Simulation summary

initially bare monoclinic HfO2(-111), after replacing 5.3 O per nm² by 2 Br each, reaction O(surface) + 2 HBr(g) → 2 Br(surface) + H2O(g), 1.31 nm² cell / RPBE//r²SCAN+rVV10 (remark: not checked against measurements; a rebuilt layer, which a real surface needn't reach) / mean reaction energy between zero coverage and this coverage -0.20 eV / average reaction energy from 3.1 per nm² to this coverage 0.41 eV